Computed values

r²SCAN gives Hf2TiRh4As4 (Pm, #6) a mean Hf Bader volume of 13.3 Å3, a mean Ti Bader volume of 10.4 Å3, a mean Rh Bader volume of 18.0 Å3 and a mean As Bader volume of 18.9 Å3.
r²SCAN gives NiIrGaAl (P4mm, #99) a mean Ni Bader volume of 14.3 Å3, a mean Ir Bader volume of 20.8 Å3, a mean Ga Bader volume of 11.1 Å3 and a mean Al Bader volume of 4.9 Å3.
r²SCAN predicts that Ni14CuAl (Amm2) has a mean Ni Bader volume of 11.1 Å3, a mean Cu Bader volume of 11.4 Å3 and a mean Al Bader volume of 4.9 Å3.
r²SCAN predicts that Ba3Mg4Ga4 (Immm, #71) has a mean Ba Bader volume of 29.9 Å3, a mean Mg Bader volume of 11.3 Å3 and a mean Ga Bader volume of 43.9 Å3.